DFT results

Task: estimate the r²SCAN+rVV10 result for Ba6Sb2AsTe [P21/c].
Answer: net spin moment with SOC 0.96 μB per formula unit

Task: estimate the DFT (r2SCAN) result for Mg3Pt5 [Pbam].
Answer: minimum magnesium–platinum bond distance d_min 2.70 Å

Q: What does DFT (r2SCAN) give for orthorhombic zinc hydroxide [P212121]?
A: The zz component of the Zn electric-field-gradient tensor in its principal axis system is -1.58 ×10²¹ V/m², the η of the EFG at Zn is 0.35, the Zn quadrupolar coupling magnitude is 4.65 MHz and the position of the highest-frequency peak in the zinc NQR spectrum is 1.36 MHz.

Task: estimate the r²SCAN+U shifted to the HSE06 gap result for monoclinic AcNiF6 [C2/m].
Answer: refractive index in the long-wavelength limit 1.69, ε∞ 2.85, refractive index at 589 nm 1.73, birefringence in the long-wavelength limit 0.100, double refraction for 589 nm light 0.107 and Abbe coefficient 21

Q: What does hybrid DFT (HSE06) give for cubic Ba6UO8 [Fm-3m]?
A: The max abs(m) in U atomic spheres is 0.97 Bohr magnetons.

Task: estimate the r²SCAN+U+rVV10 result for BaHgMnCl4 [P21/m].
Answer: ΔHf -1.82 eV atom⁻¹

Task: estimate the DFT (r2SCAN) result for tetragonal Pt9AgIn2 [P4/mmm].
Answer: Pt 5d PDOS per atom integrated over occupied states 9.0, EF-referenced center of mass of the occupied Pt 5d partial DOS -3.12 eV, Ag 4d PDOS per atom integrated over occupied states 9.8, EF-referenced center of mass of the occupied Ag 4d partial DOS -4.45 eV, In 5s PDOS per atom integrated over occupied states 1.1 and EF-referenced center of mass of the occupied In 5s partial DOS -6.80 eV

Q: What does r²SCAN+rVV10 give for monoclinic AlZrBr7 [Pc]?
A: The Al 3p PDOS per atom integrated over occupied states is 1.5, the Zr 4d PDOS per atom integrated over occupied states is 2.5, the Br 4p PDOS per atom integrated over occupied states is 5.3 and the band center ε_4p − E_VBM of occupied Br states is -1.45 eV.

Task: estimate the DFT (r2SCAN) result for Y5Co2Si [I4/mcm].
Answer: ΔHf -0.27 eV atom⁻¹

Task: estimate the DFT (r2SCAN) result for monoclinic MgZrZn11 [C2/m] (remark: metallic, and in good metals electrons carry most of the heat).
Answer: K/μ 1.59, speed of sound (longitudinal) 4.98 km/s, sound velocity vT (shear mode) 2.91 km/s, average sound speed v_avg 3.23 km/s, Debye temperature (ΘD) 389 K and amorphous limit of the lattice thermal conductivity 0.99 W m-1 K-1

Task: estimate the r²SCAN+rVV10 result for triclinic Sb2S6O21 [P-1].
Answer: effective mass of electrons 3.50 m_0

Q: What does DFT (r2SCAN) give for orthorhombic IrCuB [Fdd2]?
A: The G-modulus is 71.9 GPa, the E is 193 GPa, the transverse contraction ratio is 0.34, the crystallographic density Dx is 12.6 g/cm3, the K is 198 GPa and the Ranganathan–Ostoja-Starzewski anisotropy index is 0.71.

Task: estimate the DFT (r2SCAN) result for tetragonal LaCuIn5 [P4/mmm].
Answer: minimum copper–indium bond distance d_min 2.80 Å, In–In nearest-neighbor distance 2.94 Å and minimum lanthanum–indium bond distance d_min 3.32 Å

Task: estimate the DFT (r2SCAN) result for orthorhombic V3W3Mo2 [Immm].
Answer: avg. Bader charge (V) 0.75 e, avg. Bader charge (W) -0.65 e and avg. Bader charge (Mo) -0.15 e

Q: What does DFT (r2SCAN) give for Zr2Cu3AuAl2 [P3m1]?
A: The R(450 nm) is 51 %, the R(550 nm) is 50 %, the R(633 nm) is 50 % and the R(650 nm) is 49 %.

Task: estimate the DFT (r2SCAN) result for orthorhombic Sc3Pd4Ge4 [Immm].
Answer: avg. Im ε_inter for λ from 800 to 2500 nm 21

Q: What does DFT (r2SCAN) give for monoclinic LaBiO4 [C2/c]?
A: The hole effective mass at 2° from the normal to the ab plane is 3.0 m_0, the hole effective mass along the b axis is 3.2 m_0 and the m* of holes at 2° from the a-axis is 6.2 m_0.

Task: estimate the r²SCAN+rVV10 result for tetragonal RbPrTe4 [P4/nbm].
Answer: K/μ 1.64, speed of sound (longitudinal) 3.08 km/s, sound velocity vT (shear mode) 1.79 km/s, average sound speed v_avg 1.98 km/s, Debye temperature (ΘD) 178 K and amorphous limit of the lattice thermal conductivity 0.34 W m-1 K-1

Task: estimate the DFT (r2SCAN) result for tetragonal Sr2Pt4Zn3Sn [P-4m2].
Answer: Sn 5p PDOS per atom integrated over occupied states 3.0 and EF-referenced center of mass of the occupied Sn 5p partial DOS -3.62 eV

Q: What does r²SCAN+rVV10 give for monoclinic C8H2O3Cl2 [C2/c]?
A: The ΔHf is -0.37 eV atom⁻¹.

Task: estimate the DFT (r2SCAN) result for tetragonal V3Pd2 [I4/mmm].
Answer: largest spin magnetic moment in an atom-centered sphere 1.14 Bohr magnetons

Q: What does r²SCAN+rVV10 give for CH4LaNaO7P2 [P21/c]?
A: The hole effective mass along the b axis is 7.0 m_0, the m* of holes at 9° from the a-axis is 15 m_0 and the hole effective mass at 9° from the normal to the ab plane is 22 m_0.

Task: estimate the DFT (r2SCAN) result for monoclinic Fr4Rb3F8 [C2/m].
Answer: avg. Bader charge (Fr) 0.95 e, avg. Bader charge (Rb) 0.90 e and avg. Bader charge (F) -0.81 e

Q: What does DFT (r2SCAN) give for orthorhombic BaAgF4 [Cmcm]?
A: The ε1 at 633 nm is -1.3 and the Im(ε) at 633 nm is 0.42.